Computed values

PET-OMat-S (machine-learned potential) gives VRuSi [I4mm] a C44 of 88.83 GPa, a νH of 0.322, a polycrystalline longitudinal sound velocity of 6.477 km/s, an aggregate shear-wave velocity VS of 3.316 km/s and a θD from elastic constants of 471.2 K. LAK gives CrWSi4 [F222] a computed Eg of 0.00 eV.